Crystal & Symmetry & System & Functional & Remark & Result \\
\hline
RuW2NbO8 & Cmmm, No. 65 & at 12 GPa & r2SCAN meta-GGA & doubtful & N(E) within ~0.4 eV of E_F 0.300 states/eV per atom \\
ordered Ba1.5Sr1.5MnN3 & P-6, No. 174 & +4.5% biaxial (0001) strain at constant perpendicular cell length & DFT (PBEsol) & - & N(E) within ~0.4 eV of E_F 0.458 states/eV per atom; spin polarisation in the vicinity of the Fermi level 56.86 %; max. atomic spin moment m_s 1.106 μ_B; strain energy E_s 15.52 meV atom⁻¹; mean biaxial stress (tension positive) 2.336 GPa \\
Pb3HfNb2O9 & Cmmm, No. 65 & - & DFT (PBEsol) & - & N(E) within ~0.4 eV of E_F 0.313 states/eV per atom \\
VSnSe4 & P-3m1 & no spin & rSCAN & - & N(E) within ~0.4 eV of E_F 0.556 states/eV per atom \\
Ti3P-type Nb3Si & - & - & DFT (PBEsol) & - & N(E) within ~0.4 eV of E_F 0.700 states/eV per atom \\
ZrMo3S8 & Pmm2, No. 25 & - & PBE+D3(BJ) & doubtful: the average over energy may be far from the value at the Fermi level itself, and can even change the other way & N(E) within ~0.4 eV of E_F 0.303 states/eV per atom \\
TaMoPt4Si6 & Pm, No. 6 & - & DFT-LDA & - & N(E) within ~0.4 eV of E_F 0.235 states/eV per atom \\
Sn4Ge9C3 & P3m1, No. 156 & - & DFT (PBEsol) & - & N(E) within ~0.4 eV of E_F 0.173 states/eV per atom \\
TiMoTe4 & C2/m, No. 12 & -2% uniaxial deformation along [010] & DFT-LDA & - & N(E) within ~0.4 eV of E_F 0.738 states/eV per atom \\
TaIrO4 & Pmmm & - & DFT-LDA & - & N(E) within ~0.4 eV of E_F 0.382 states/eV per atom \\
In6PAs2Sb3 & Cm, No. 8 & (100)-plane biaxial strain: -1% & r2SCAN meta-GGA & - & N(E) within ~0.4 eV of E_F 0.386 states/eV per atom; strain energy E_s 1.502 meV atom⁻¹; mean biaxial stress (tension positive) -0.969 GPa \\
Nb3AlC2 & P6_3/mmc, No. 194 & (0001)-plane biaxial strain: +2% & r2SCAN meta-GGA & - & N(E) within ~0.4 eV of E_F 0.330 states/eV per atom; strain energy E_s 13.44 meV atom⁻¹; mean biaxial stress (tension positive) 7.784 GPa \\
TiHf2NbO8 & P2, No. 3 & - & SCAN & doubtful: the average over energy may be far from the value at the Fermi level itself, and can even change the other way & N(E) within ~0.4 eV of E_F 0.228 states/eV per atom; spin polarisation in the vicinity of the Fermi level 82.10 % \\
NbCr3C4 & C2/m, No. 12 & spin-unpolarized & DFT (PBE) & - & N(E) within ~0.4 eV of E_F 0.891 states/eV per atom; total energy with respect to the ferromagnetically initialized calculation 63.23 meV per Cr atom \\
TiNb4VN6 & Pmm2, No. 25 & at 4 GPa & DFT (PBE) & - & N(E) within ~0.4 eV of E_F 0.519 states/eV per atom \\
NbMo3S7Se & P3m1, No. 156 & (0001)-plane biaxial strain: -1% & GFN1-xTB (tight binding) & doubtful: it relaxed to a cell whose proportions differ from the given one's by over 8% & N(E) within ~0.4 eV of E_F 0.255 states/eV per atom; strain energy E_s 1.750 meV atom⁻¹; mean biaxial stress (tension positive) -1.767 GPa \\